[LDA] Pt2Cu, (0001) film, about 13 Å thick: work function = 6.03 eV
[MS-PBEl] Ta₈Ag(100) slab [I4/mmm], 9.6 Å thick film: work function = 3.79 eV
[HSE06] NbCo₂Cu(110) slab [Fm3̄m], 4.1 Å thick film: work function = 4.31 eV
[HSE06] Mg₄AgIn₅(110) slab [P4/mmm], 4.5 Å thick film: work function = 3.97 eV